First-principles data

Compound	Symmetry	Case	Functional	Remark	Result
indium phosphide	-	carbon atom occupying a phosphorus lattice site neighboring a carbon atom occupying a phosphorus lattice site (CP–CP), charge +1, spin 1/2, about Cs symmetry, nucleus: P with 4 In at 2.55 to 2.57 Å, 2.55 Å from the atom with the most spin, mean of 2 alike	DD-PBE0 on HSE06 geometries	this charge is never the stable one; the isotropic part lacks core polarization	³¹P Fermi contact hyperfine constant 74.2 MHz; anisotropic part of the ³¹P hyperfine tensor, (A∥ − a_iso)/2 12.9 MHz
ligand redistribution AlHF2(g) + SiH4(g) → AlH2F(g) + SiH3F(g)	-	-	r2SCAN-D4//ωB97X-D3(BJ)	not checked against measurements; the saddle lies below the separated products	H(TS) − H(separated reactants) at 298 K on the singlet (S = 0) surface 40.5 kJ/mol
bare TiN(100)	-	etch step *NH2 + *NH → *N + NH3(g) (NH3 forming from NH2 and a neighbouring NH; once the site has reacted with 3 HF), 1.16 nm² cell	r2SCAN+rVV10	the initial surface may have a lower form; the reference surface relaxed to a lower form	ZPE correction to ΔEr to the separated products -0.08 eV
C_O + H near the interface of amorphous HfO2 on amorphous InGaZnO4	-	d_int = 1.0 Å (in a-InGaZnO4, from interface #2)	HSE06 hybrid DFT	one site in one model; includes a wider rearrangement of the stack; the passivant doesn't stay bonded at the defect; an unsure charge correction; not checked against measurements	reaction energy for defect passivation using H2 molecules as source or sink of atoms, Fermi level at the middle of the amorphous InGaZnO4 band gap (exothermic negative) -1.37 eV
wurtzite AlN	P63mc	Ti on Al's site next to Y on Al's site, charge -1, spin 1, about Cs symmetry, nucleus: Ti with 5 N at 2.04 to 2.69 Å, part of the defect and with the most spin	r2SCAN on HSE06 geometries	transition-metal guests' couplings missed their lab check; the orbital term is left out, and may be large; in a test radical the isotropic part was over 25% off the all-electron value	⁴⁷Ti anisotropic hyperfine coupling b (A∥ = a + 2b) -5.07 MHz
a Ge vacancy near the interface of SiO2 on Si0.5Ge0.5(001) strained to Si	-	9.0 Å into the Si0.5Ge0.5 from interface 2, at a site bonded to 2 Ge + 2 Si, Fermi level at the VBM of Si0.5Ge0.5, against Ge	r2SCAN meta-GGA	one site in one model; the defect moves or rebonds away from this site; not checked against measurements	formation energy, charge state -3 4.27 eV
β-Si3N4	P63/m	Al on Si's site next to Si on N's site, on the N site with 3 Si neighbours at a mean 1.73 Å, net spin 1 μB at charge +1 and 0 μB at charge 0	HISS + one-dimensional multiphonon theory with HSE06 coupling	one charge is never the lowest (negative U); the pair isn't bound at some charges; such values missed their lab check badly, and real capture can be far faster	direct MPE hole capture cross section at 300 K (initial charge 0) 3.1e-20 cm²
dissociation of adsorbed CHC into adsorbed C2 and H on F-precovered Ru(0001) (11.8 F atoms per nm²)	-	surface cell area 1.02 nm²	optB88-vdW//rev-vdW-DF2	the same calculation in rev-vdW-DF2 missed its lab check on clean surfaces' barriers; the layer rearranges into a higher form than its reference, and a lower one may exist	reverse activation energy relative to the separately adsorbed products 0.58 eV
amorphous ternary oxide containing gallium and zinc in a mole ratio of 1 to 1	-	Ga atom (bonded to 4 O; 3.05 Å from the defect) at interstitial H (charge -1; as H on metal; nearest metals Zn at 1.7 Å, Zn at 1.8 Å, Ga at 3.0 Å, Ga at 3.1 Å and Ga at 3.1 Å)	LAK on r2SCAN geometries	such values missed their lab check; a learned potential made the glass; usually not the lowest form at this charge	⁷¹Ga QCC (C_Q) 14.6 MHz
ordinary C–C bond carrying an added F atom near the interface of SiO2 on the polar surfaces of 4H-SiC (model 4)	-	depth 1.1 Å in the 4H-SiC, SiO2 on Si-face (0001), interface 1	r2SCAN meta-GGA	one site in one model; the passivant doesn't stay bonded at the defect; its depth differs with its charge; not checked against measurements	E_bind of F (isolated-atom reference, positive = stable against loss of the atom), same charge -1 with and without the atom 5.26 eV; F binding energy relative to the gas-phase atom (positive when bound, EF midway between the VBM and CBM of 4H-SiC) 2.81 eV; energy gain on capture of a neutral F atom from vacuum (Fermi level at the 4H-SiC conduction-band minimum, positive if exothermic) 4.11 eV
adsorbed CH3NC(CH3)NCH2 on Co/Si-terminated CoSi2(110)	-	-	rev-vdW-DF2	-	d(C_ads–Si_surf), shortest 1.95 Å; d(N_ads–Si_surf), shortest 1.80 Å; d(N_ads–Co_surf), shortest 1.96 Å; r_max(C–N), adsorbate-internal bonds 1.46 Å; r(C–C) within the adsorbate 1.50 Å
silanol-terminated α-quartz SiO2(0001) slab (geminal SiOH: 9.7 nm⁻²)	-	C atom (in C6H20AlN3; bonded to 3 H and N; C-N 1.48 Å; one of 5 alike) of reacted Al(NMe2)3 (turned into C6H20AlN3 (with H2 from the slab, on O)), areal coverage of 0.70 per square nanometer	HSE06 ΔSCF on r2SCAN+rVV10 geometries	not checked against measurements; other products may be lower	C 1s core-electron binding energy shift (ΔCEBE) from C bonded to 3 H and N in an isolated Al(NMe2)3 molecule 1.26 eV
oxygen interstitial in low-density a-InGaZnO4 with a density of 5.53 g cm⁻³	-	EF at the CBM, referenced to ½O2	DD-PBE0	a learned potential made the glass; not checked against measurements, and a related check on crystals missed	std. dev. of formation energy over sites, q = -2 0.39 eV
dissociation of adsorbed Al(CH3)2 into adsorbed Al(CH3) and CH3 on mixed Al/Co-terminated CoAl(110) precovered with 14.3 aluminum atoms per nm²	-	surface cell area 0.91 nm²	RPBE//rev-vdW-DF2	an adsorbed state may be short-lived; no saddle, as the path falls straight to the products; the top lies below the separated reactants or products	activation energy along the proposed path, from the adsorbed reactant -0.01 eV
HBr adsorbed on Cu(100), with half a layer of Cl in fourfold hollows (c(2×2))	-	coverage 0.99 per nm², intact	vdW-DF2	not checked against measurements	Ead (negative values indicate attraction to the surface) -0.18 eV
heavily Be-doped 4H-SiC (P6_3mc) with 2.78% substitution on the C sublattice (1.3×10²¹ cm⁻³)	-	r2SCAN cell dimensions of the dopant-free crystal, periodic neutral dopants, k site 4-fold coordinated by Si, local point group 3m, spin-orbit effects excluded	LAK on r2SCAN geometries	not checked against measurements; another form is close in energy, and other methods may prefer it; the valence band edge is ill-defined	calculated lowest majority-spin in-gap impurity band centre, E − E_VBM 0.16 eV; calculated minimum energy of the lowest spin-majority impurity band in the band gap, measured from the valence band maximum -0.20 eV; calculated majority-spin lowest impurity band in the gap, top above the valence band maximum 0.73 eV; occupation of the lowest in-gap majority-spin impurity band 100 %; localization on Be of the lowest majority-spin impurity band in the gap 24 %; fraction on the neighbours of Be of the lowest majority-spin impurity band in the gap 28 %